Simulation summary

crystal; method; remark; result
reaction NiCl₂* + H* → NiCl* + HCl* on Ni-terminated δ-Ni₂Si(100) (axes b < a < c); rev-vdW-DF2; the saddle has no imaginary mode on a rigid slab; "Ni-Cl bond length in the transition state (breaking bond) 4.22 Å; TS Cl···H distance (bond formation) 1.47 Å; total net Bader charge of the adsorbed species in the TS geometry -0.59 e; zero-point energy correction to the forward activation energy -0.05 eV"
the reaction NiCl* → Ni* + Cl* on Ni/Si-terminated NiSi(111); rev-vdW-DF2; "the saddle has no imaginary mode on a rigid slab; the surface itself rearranges; the barrier may be too low, as DFT didn't follow the whole path"; "Ni-Cl bond length in the transition state (breaking bond) 3.47 Å; total net Bader charge of the adsorbed species in the TS geometry -1.00 e; zero-point energy correction to the forward activation energy 0.00 eV"